Calculated properties

Task: estimate the AM05 result for Ni3ZnO7 [R-3] (remark: doubtful: it includes the strain energy of another functional's geometry).
Answer: ΔHf -0.84 eV per atom